{"formula": "orthorhombic Ta2Pb", "sg": "#63", "xc": "MACE-MPA-0 (machine-learned potential)", "volume [Å³/atom]": 20}
{"formula": "rhombohedral La2Al2Te", "sg": "#166", "xc": "HSE06", "volume [Å³/atom]": 29}